Computed values

CoIrNi₂Cu₄ intermetallic (Pm), 1 + 1 superlattice by DFT-PBE -> average distance d_avg from Co to the 12 nearest atoms 2.572 Å, average distance d_avg from Ir to the 12 nearest atoms 2.579 Å